Calculated properties

r2SCAN+U predicts that Mn3Cr2Sb(PO4)6 [P1] has a nearest neighbours (P–O) of 1.48 Å, a nearest neighbours (Mn–O) of 1.90 Å, a nearest neighbours (Sb–O) of 1.92 Å and a nearest neighbours (Cr–O) of 1.97 Å.
r2SCAN gives LiRhAl2 [Fm-3m] an interband ε2 (0.5 eV) of 43, an interband ε2 (0.75 eV) of 31, an interband ε2 (1 eV) of 12, an interband ε2 (1.25 eV) of 5.8, an interband ε2 (1.5 eV) of 3.7 and an interband ε2 (2 eV) of 2.6.
r2SCAN+U predicts that La3Ti4O12 [Amm2] has a resistivity times mean free path along worst axis of 54.5 ×10⁻¹⁶ Ω m² and a spin polarisation of current of 100 %.
r2SCAN gives Pd9PtSn2 [P4/mmm] a permittivity at 633 nm (ε1) of -9.4 and a permittivity at 633 nm (ε2) of 23.
r2SCAN+SOC gives C8H6AgNO2 [P21/c] a r2SCAN gap with the coupling of 2.27 eV.
r2SCAN predicts that ordered TiFeRhIn0.5Al0.5 [P-4m2] has a mean interband ε2 from 800 to 2500 nm of 36.
r2SCAN predicts that Ti2Zn2Al [Cmmm] has a resistivity times mean free path along worst axis of 28.6 ×10⁻¹⁶ Ω m² and a spin polarisation of current of -31 %.
r2SCAN+rVV10 shifted to the HSE06 gap gives C14H14N2O6Sn [C2/c] a refractive index at 589 nm (at 39° from c) of 1.57, a refractive index at 589 nm (at 20° from a) of 1.92 and a refractive index at 589 nm (along b) of 1.96.
r2SCAN shifted to the HSE06 gap+SOC predicts that LiPbF3 [R3c] has an onset of direct absorption at 1 per μm of 5.29 eV, a calculated onset above band gap of 0.00 eV, an onset of direct absorption at 10 per μm of 5.41 eV, a direct absorption at 589 nm of 0.00 per μm and an efficiency of an ideal solar cell 0.5 μm thick by direct absorption of 0.0 %.
r2SCAN shifted to the HSE06 gap predicts that WZ aluminum arsenide has a refractive index at 589 nm (across c) of 3.08 and a refractive index at 589 nm (along c) of 3.14. Experimentally, AlAs (F-43m) has a refractive index of 3.1 (approximate). Experimentally, AlAs (sphalerite, F-43m) has a refractive index of 3.2 (at 540 nm).
r2SCAN+rVV10 gives Sr2PdAu3Sb4 [P-4m2] a nearest neighbours (Au–Sb) of 2.64 Å, a nearest neighbours (Pd–Sb) of 2.73 Å and a nearest neighbours (Sr–Sb) of 3.53 Å.
r2SCAN+U gives CrMoO4Cl [C2/m] a calculated band gap of 2.65 eV.
r2SCAN gives ZrTi2Pd4Sb4 [I-42m] an electron density of states mass of 4.2 m_e, an effective density of conduction states at 300 K of 2.2e+20 per cm³, a distance to the next conduction band of 0.00 eV, a hole mass of 0.98 m_e, a hole density of states mass of 2.6 m_e and an effective density of valence states at 300 K of 1e+20 per cm³.
r2SCAN gives EuIrAl4Si2 [P4/mmm] an electrons per atom (filled shells, Eu 5d) of 1.9, a band centre from the Fermi level (filled shells, Eu 5d) of -3.76 eV, an electrons per atom (filled shells, Eu 4f) of 6.8, a band centre from the Fermi level (filled shells, Eu 4f) of -0.56 eV, an electrons per atom (filled shells, Ir 5d) of 8.3 and a band centre from the Fermi level (filled shells, Ir 5d) of -3.56 eV.
r2SCAN gives Sc4MnRu5 [P4/mmm] a mean Bader basin volume (Sc) of 9.9 Å³, a mean Bader basin volume (Mn) of 11.0 Å³ and a mean Bader basin volume (Ru) of 21.3 Å³.
r2SCAN+U+rVV10 gives NaMnInCl4 [P21/m] a mean Bader basin volume (Na) of 9.8 Å³, a mean Bader basin volume (Mn) of 13.2 Å³, a mean Bader basin volume (In) of 30.6 Å³ and a mean Bader basin volume (Cl) of 33.4 Å³.
r2SCAN predicts that the 119Sn Mössbauer spectrum of MgHfZnSn [Pmmm] has an isomer shift against CaSnO3 or SnO2 (Sn) of 1.73 mm/s, a quadrupole splitting (Sn) of -1.48 mm/s, a field gradient Vzz (Sn) of 17.2 ×10²¹ V/m² and a field gradient's asymmetry (Sn) of 0.49.
r2SCAN+rVV10 gives RbThSe2Cl [P21/m] a hole mass (at 5° from c) of 2.4 m_e, a hole mass (along b) of 3.2 m_e and a hole mass (at 5° from the normal to the bc plane) of 9.7 m_e.
r2SCAN predicts that ordered CuSiAs0.5P1.5 [C2] has a wavelength (dip in reflectance) of 570 nm and a reflectance (dip in reflectance) of 13 %.
r2SCAN+rVV10 gives CsGaS3 [P21/c] a field gradient Vzz (Cs) of -4.61 ×10²¹ V/m², a field gradient's asymmetry (Cs) of 0.77, a quadrupole coupling size (Cs) of 0.383 MHz, a highest NQR line (Cs) of 0.077 MHz, a field gradient Vzz (Ga) of 2.02 ×10²¹ V/m² and a field gradient's asymmetry (Ga) of 0.80.
HSE06 predicts that Fe2ScOsO8 [Cmmm] has a calculated band gap of 1.41 eV.
r2SCAN predicts that Ni3InN [Pm-3m] has an elastic constant (C11) of 320 GPa, an elastic constant (C12) of 144 GPa and an elastic constant (C44) of 63.4 GPa.
r2SCAN+SOC predicts that C13H15NO4S [P21] has a valence spin splitting of 0.00 meV and a conduction spin splitting of 0.00 meV.
r2SCAN predicts that CaZrIr2 [P4/mmm] has a states at the Fermi level per eV per atom of its element (Ca 3d) of 0.12, a states at the Fermi level per eV per atom of its element (Zr 4d) of 0.20 and a states at the Fermi level per eV per atom of its element (Ir 5d) of 0.31.